First-principles data

compound; symmetry; system; functional; distance from the Cu atom to its nearest neighbour, S (charge -1) [Å]; displacement of the Cu atom from the lattice site (charge -1) [Å]
galena (PbS); Fm-3m; Cu on Pb's site; DD-RSH-CAM; 2.35; 1.18